compound & space group & method & computed direct gap E_g^dir [eV] \\
\hline
CaMnF6 & R-3, #148 & HSE06 hybrid DFT & 5.55 \\